Computed values

With DFT-HSE06, we obtain for Nb_W (next to 8 W) in TaW3 (P4/mmm, tetragonal) (1 in 24) a DOS within ~0.4 eV of EF of 0.347 states/eV per atom.

Calculations on Sn_Co in D019 WCo3 (P6_3/mmc, hexagonal) (1 in 18) with optPBE-vdW yield a DOS within ~0.4 eV of EF of 0.945 states/eV per atom, a total spin magnetic moment of the cell of 0.035 μB and a largest atomic spin magnetic moment of 0.007 μB.